DFT results

DFT (PBE) gives a neutral Mo-on-Ta antisite defect (Mo_Ta) in MoTaW6 (space group P2/m) (32-atom cell, from the pure elements) (remark: doubtful: it includes the strain energy of another functional's geometry) a formation energy E_f of 0.1 eV.
SevenNet-l3i5 (machine-learned potential) predicts that a neutral Mg vacancy in Mg4ZnO5 (space group I4/m) (40-atom cell, from the pure elements) has a formation energy E_f of 6.9 eV.
rSCAN predicts that neutral O at an interstitial site (O_i) in CHf2N2Zr (space group P-3m1) (24-atom cell, from the pure elements) (remark: doubtful: it includes the strain energy of another functional's geometry) has a formation energy E_f of -0.9 eV.
MACE-MPA-0 (machine-learned potential) predicts that a neutral Ga vacancy (V_Ga) in gallium(III) arsenide (space group P-3m1) (36-atom cell, As-rich) has a formation energy E_f of 1.1 eV.